Computed values

Crystal; Space group; System; Functional; Lowest optical phonon at the zone centre (negative if imaginary) [cm⁻¹]
AlGaSc2N4; P4/mmm; at a pressure of 4.5 GPa; r²SCAN; 121.2
Zr3HfC2N2; Cmmm; -; PET-OMAD-S (machine-learned potential); 131.2